Simulation summary

Compound  Symmetry  Case  Functional  Result
tetragonal Y4Mg5Zr  P4/mmm  -  DFT-r2SCAN  electron population outside the atomic regions per formula unit 0.18
LaTiOSe2  C2/m  -  DFT-r2SCAN  saturation magnetization 0.059 T
ZnSnP2(101) (I-42d)/CuInSe2(101) (I-42d) interface, coincidence cell 2  -  -  r²SCAN+rVV10  work of separation (WoS) 1.09 J/m2; dipole-induced energy shift at the interface 0.15 eV
rhombohedral YZnPO  R-3m  vanadium on the Zn site  r²SCAN with HSE06 band edges  double donor level (2+/1+) above Ev 0.03 eV
monoclinic Au2Bi3  C2/c  -  r²SCAN+rVV10  electric field gradient Vzz at Au -1.36 ×10²¹ V/m²; EFG asymmetry parameter η at the Au site 0.75; Au NQCC (absolute value) 18.0 MHz; highest Au NQR frequency 9.82 MHz
triclinic CoRhF6  P-1  -  r²SCAN+U shifted to the HSE06 gap  refractive index n at 44° from [100] (λ = 589 nm) 1.18; refractive index at 589 nm in a direction 44° from the b axis 1.81; refractive index at 589 nm at 42° to the c axis 2.17
tetragonal TiVN2  P4/mmm  -  r²SCAN+SOC  magnetocrystalline anisotropy constant 0.013 MJ/m³; anisotropy energy E_ani 0.0031 meV per magnetic atom
CrMn3Ga2C2  P3m1  -  r²SCAN+SOC  magnetocrystalline anisotropy constant -0.080 MJ/m³; anisotropy energy E_ani -0.011 meV per magnetic atom
GeAsSe  C2/m  I on Se's site  DFT-HSE06  donor level (1+/0) above Ev 0.77 eV; donor level (1+/0) below Ec 0.31 eV; acceptor level (0/1-) above Ev 1.02 eV; acceptor level (0/1-) below Ec 0.06 eV
cubic Ca4MgAu  F-43m  -  DFT-r2SCAN  electric field gradient Vzz at Au 16.7 ×10²¹ V/m²; EFG asymmetry parameter η at the Au site 0.00
Cu2MoTe4  I-42m  -  HSE06+SOC  Seebeck coefficient Sa of the undoped material at 600 K 311 uV/K; Seebeck coefficient Sa of the undoped material at 900 K 248 uV/K; Seebeck coefficient Sc of the undoped material at 600 K 123 uV/K; Seebeck coefficient Sc of the undoped material at 900 K 3 uV/K
Cd0.5Mg0.5SiAs2  I-42d  random alloy  DFT-HSE06  theoretical Eg bowing factor 0.10 eV